Calculations on Ge7Sn [P3m1] with MACE-MPA-0 (machine-learned potential) yield an atomic volume of 24.9 Å³/atom.
Calculations on ReMoO6 [#123] with PBEsol yield an atomic volume of 13.5 Å³/atom.
With PBE0@PBE, we obtain for a sheet of Sr3SO6 an electron affinity χ of 0.97 eV.
Calculations on MnAu3 [#65] with TPSS (remark: not the ground state; doubtful: it includes the strain energy of another functional's geometry) yield a formation enthalpy of 0.01 eV/atom.
Calculations on B20 PtAl [#198] with PBE yield an atomic volume of 14.9 Å³/atom.
With PBE+U, we obtain for CdCo2B2O7 [R3c] a maximum local spin moment of 3.040 μ_B.
Calculations on AlB2N2P [Cm] with PBEsol yield a unit-cell parameter a of 7.487 Å, a b lattice parameter of 2.523 Å, a unit-cell parameter c of 8.088 Å, a density of 2.477 g/cm^3, a ⟨dNN⟩ of 1.602 Å and a β (conventional cell) of 109.2 degrees.
Calculations on Ir2NiSi6 [#164] with LDA yield an atomic volume of 14.4 Å³/atom.
Calculations on LiFeF3 [#36] (under biaxial strain of +2.4% in the (001) plane) with LDA yield a longest F–neighbour distance in the first coordination sphere of 2.092 Å and a strain perpendicular to the (001) plane of -2.100 %.
Calculations on Ni3Ag3Sb2 [#99] with MACE-MPA-0 (machine-learned potential) yield a VRH shear modulus G of 20.90 GPa, a VRH Young's modulus of 58.45 GPa, a second-order elastic constant C11 of 136.8 GPa, a second-order elastic constant C12 of 79.95 GPa, a second-order elastic constant C13 of 78.47 GPa and a second-order elastic constant C33 of 117.0 GPa.
Calculations on LaBiIn2O6 [#164] with PBEsol0 yield a calculated Eg^dir of 4.339 eV.
With PBEsol, we obtain for HfTi2VO8 [P2] (-0.8% biaxial strain in the (010) plane) a longest Ti–neighbour distance in the first coordination sphere of 2.119 Å and a strain perpendicular to the (010) plane of 0.863 %.
Calculations on PtNi2Fe3 [#156] with PBEsol yield a formation enthalpy of -0.02 eV/atom.
With LAK, we obtain for a sheet of RuNiCl6 a VBM depth below vacuum of 6.62 eV.
Calculations on orthorhombic LaInO3 [Pnma] (+1% biaxial strain in the (001) plane) with PBE yield a calculated bandgap energy of 2.65 eV.
With HSE06, we obtain for In4GaAlP6 [#8] (uniaxially strained by +1.5% along [100]) a calculated bandgap energy of 1.86 eV.
Calculations on ZrNbN2 [Pmm2] (on the lattice of TaNbN2) with PBEsol yield a calculated bandgap energy of 0.00 eV.
Calculations on MnFe2Ni3 [#123] ((001) in-plane biaxial strain of +1%, no out-of-plane cell relaxation) with PBE yield a magnetization M of 1.71 Bohr magnetons per atom.
Calculations on CdPbP2 [#115] (at 2 GPa) with PBEsol (remark: without LO-TO splitting) yield a highest optical phonon frequency at Γ of 306 cm-1.
Calculations on zinc-blende BeS (-3% axial strain along [001] at fixed cross-section) with PBE yield a ⟨dNN⟩ of 2.091 Å, a shortest Be–X distance (X in the first shell) of 2.091 Å and a longest Be–neighbour distance in the first coordination sphere of 2.091 Å.
Calculations on Zr2WTiSi4 [#6] (-2.4% axial strain along [100] at fixed cross-section) with SevenNet-l3i5 (machine-learned potential) yield an E_strained − E_unstrained of 8.774 meV atom⁻¹ and a σ (uniaxial, tension positive) of -7.575 GPa.
With PBEsol, we obtain for Rb2LiBiCl6 [#123] (remark: without LO-TO splitting) a highest optical phonon frequency at Γ of 256 cm-1.
With PBE, we obtain for vacancy-ordered double perovskite Cs2PbCl6 [Fm-3m] a VRH shear modulus G of 4.07 GPa, a VRH Young's modulus of 10.47 GPa, a second-order elastic constant C11 of 12.39 GPa, a second-order elastic constant C12 of 6.09 GPa and a second-order elastic constant C44 of 4.83 GPa.
With PBEsol, we obtain for Pt2Pd2GeSi3 [#6] (under biaxial strain of -1.5% in the (001) plane) a DOS near EF (about ±0.2 eV) of 0.265 states/eV per atom.
With r2SCAN, we obtain for an ultrathin sheet of Ga2TeSe (uniaxially strained by -1% along a shortest lattice vector) (remark: doubtful) a VBM depth below vacuum of 5.76 eV.
With PBE+D3(BJ), we obtain for AlB5N5P [P3m1] a unit-cell parameter a of 2.681 Å, a unit-cell parameter c of 19.12 Å, a density of 2.540 g/cm^3, a ⟨dNN⟩ of 1.602 Å, a shortest B–X distance (X in the first shell) of 1.548 Å and a longest B–neighbour distance in the first coordination sphere of 1.753 Å.
Calculations on AgTaO3 [#167] with vdW-DF yield a K0 of 165 GPa.
With optB88-vdW, we obtain for Li4VH4 [#87] (remark: not the ground state) a magnetization M of 0.33 Bohr magnetons per atom.
With PET-MAD-S 1.6 (machine-learned potential), we obtain for Ga4PAs2Sb [#156] an atomic volume of 23.6 Å³/atom.
Calculations on InAuO [Cmme] (at 3 GPa) with PBE yield a longest In–neighbour distance in the first coordination sphere of 2.337 Å and a change in cell volume of -7.619 %.
With PBEsol, we obtain for β-LiAl [#227] (under biaxial strain of -1.5% in the (001) plane) an atomic volume of 15.5 Å³/atom.
With PBEsol, we obtain for an ultrathin sheet of SnZnSe2 (remark: doubtful) a VBM depth below vacuum of 5.29 eV.